BN (F-43m), Mg on B's site next to Mg on B's site, charge 0, spin 1, about C2v symmetry, nucleus: B with 4 N at 1.47 to 1.59 Å, 1.47 Å from the atom with the most spin, mean of 2 alike by DD-PBE0 on HSE06 geometries (remark: probably depends on the cell's size) => ¹¹B Fermi contact term A_iso -9.77 MHz, ¹¹B anisotropic hyperfine constant b (A∥ = a + 2b) 1.17 MHz, spin-up minus spin-down electron count in the atom's Voronoi cell -0.006 electrons